First-principles data

Sr2PtCu3Ge4 [No. 115]; DFT (r2SCAN); cell volume per atom: 18.8 Å^3/atom
Hf4GaBi [No. 97]; DFT (r2SCAN); ⟨V_Bader⟩(Hf): 19.7 Å3; ⟨V_Bader⟩(Ga): 21.8 Å3; ⟨V_Bader⟩(Bi): 27.3 Å3
ScSi3 [Cmcm]; DFT (r2SCAN); scandium 3d occupation number per atom: 2.1; DOS-weighted average of E − E_F over occupied Sc 3d states: -2.22 eV; silicon 3p occupation number per atom: 2.8; DOS-weighted average of E − E_F over occupied Si 3p states: -3.58 eV
Ta4Rh5In [P4/mmm]; DFT (r2SCAN); tantalum 5d occupation number per atom: 3.8; DOS-weighted average of E − E_F over occupied Ta 5d states: -2.72 eV; rhodium 4d occupation number per atom: 8.3; DOS-weighted average of E − E_F over occupied Rh 4d states: -3.07 eV; indium 5s occupation number per atom: 1.0; DOS-weighted average of E − E_F over occupied In 5s states: -6.85 eV
AuAs4 [No. 14]; DFT (r2SCAN); ε_2^inter(0.5 eV): 18; ε_2^inter(0.75 eV): 17; ε_2^inter(1 eV): 15; ε_2^inter(1.25 eV): 14; ε_2^inter(1.5 eV): 15; ε_2^inter(2 eV): 16
MgAg4Ga3 [No. 12]; DFT (r2SCAN); ε_2^inter(3 eV): 7.6; ε_2^inter(5 eV): 3.6
BaSr2Np3N8 [No. 160]; DFT (r2SCAN); calculated smallest direct gap: 1.16 eV; calculated energy gap including spin-orbit interaction: 0.84 eV
FrPb(CO3)F [No. 187]; r2SCAN shifted to the HSE06 gap; n(E ⊥ c) at 589 nm: 1.87; refractive index along the c axis at 589 nm: 1.74
BaZnCr2O8 [No. 148]; DFT (r2SCAN); pressure coefficient of the band gap dE_g/dP: -5.3 meV/GPa; calculated dE_g/d ln V: 0.29 eV; calculated a_V (lowest direct gap): 0.32 eV; bulk modulus (K): 54.4 GPa
SrPd2Si [No. 59]; DFT (r2SCAN); elastic modulus c11: 144 GPa; elastic modulus c12: 59.2 GPa; elastic modulus c13: 43.1 GPa; elastic modulus c22: 101 GPa; elastic modulus c23: 47.6 GPa; elastic modulus c33: 97.4 GPa
UV2O8 (uranyl metavanadate) [No. 62]; r2SCAN shifted to the HSE06 gap; refractive index n_a at 589 nm: 1.99; refractive index along the b axis at 589 nm: 2.10; refractive index along the c axis at 589 nm: 2.06
Cs3LaAc2O6 [No. 12]; r2SCAN + SOC; valence-band spin-splitting energy: 0.00 meV; spin-splitting coefficient α_VB: 0.00 eV Å; conduction-band spin splitting: 0.00 meV; conduction-band spin-splitting constant α: 0.00 eV Å
Ta2VS6 [No. 8]; r2SCAN+rVV10; absolute value of the nuclear quadrupole coupling constant of vanadium: 4.69 MHz; maximum vanadium nuclear quadrupole resonance (NQR) frequency: 1.00 MHz
Na4Cr2O8·3H2O [No. 43]; r2SCAN shifted to the HSE06 gap; refractive index n_a at 589 nm: 1.84; refractive index along the b axis at 589 nm: 1.85; refractive index along the c axis at 589 nm: 1.83
C12H34N2Nd2O26P4 [No. 2]; r2SCAN+rVV10; ⟨V_Bader⟩(N): 8.6 Å3; ⟨V_Bader⟩(H): 3.7 Å3; ⟨V_Bader⟩(Nd): 15.8 Å3; ⟨V_Bader⟩(C): 7.5 Å3; ⟨V_Bader⟩(P): 3.4 Å3; ⟨V_Bader⟩(O): 17.6 Å3
YRhGa6 [No. 123]; DFT (r2SCAN); calculated band gap: 0.00 eV
NaBeAs [No. 194]; r2SCAN shifted to the HSE06 gap; n(E ⊥ c) at 589 nm: 3.23; refractive index along the c axis at 589 nm: 2.85
Ag3Sn3Se8 [No. 166]; r2SCAN+rVV10; silver 4d occupation number per atom: 9.7; DOS-weighted average of E − E_F over occupied Ag 4d states: -4.00 eV; tin 5s occupation number per atom: 1.3; DOS-weighted average of E − E_F over occupied Sn 5s states: -8.16 eV; tin 5p occupation number per atom: 2.0; selenium 4p occupation number per atom: 4.6
Bi(IO3)3 [No. 14]; DFT (r2SCAN); electron DOS effective mass: 0.84 mₑ; N_c at room temperature: 1.9e+19 cm^-3; energy separation to the next conduction band: 0.02 eV; effective hole mass: 3.4 mₑ; effective hole mass for density of states calculations: 4.5 mₑ; valence-band effective DOS at room temperature: 2.4e+20 cm^-3
Zn2GaAsO6 [C2/c]; DFT (r2SCAN); effective mass of holes at 13° to the bc-plane normal: 1.6 mₑ; effective mass of holes at 13° to the c-axis: 9.7 mₑ; hole effective mass along b: 10 mₑ
Sc3PtO [No. 63]; DFT (r2SCAN); ε′(633 nm): -2.2; imaginary dielectric function ε_2(633 nm): 14
Ti2Te3 [No. 11]; r2SCAN+rVV10; DOS(E_F): 0.44 per eV per atom
AgCoF4 [No. 2]; r2SCAN+U; conduction-band effective mass at 4° to the b direction: 26 mₑ
Cs2TlRh3F12 [No. 166]; DFT (r2SCAN); rhodium 4d occupation number per atom: 7.1; mean energy of the filled rhodium 4d states measured from the valence band edge: -2.24 eV; fluorine 2p occupation number per atom: 5.6; mean energy of the filled fluorine 2p states measured from the valence band edge: -4.52 eV